formula; case; functional; remark; result
gas-phase dissociative ionization e⁻ + GaMe(OSiMe3) → Ga(OSiMe3) + CH3⁺ + 2 e⁻; -; PBE0-D3(BJ)//ωB97X-D3(BJ); not checked against measurements; thermochemical threshold at 0 K 10.83 eV
O vacancy with one H inside, in amorphous InGaO (cation ratio In:Ga = 1:1); mean across sites; HSE06; "a learned potential made the glass; not checked against measurements; the RPA puts such levels lower in energy; some of its traps are shallow in r2SCAN, and may ionise in a larger cell"; "(+/-) charge transition level below the CBM -0.73 eV; E_CBM − ε(+1/-1), with any energy-lowering hop made in each charge state -0.85 eV"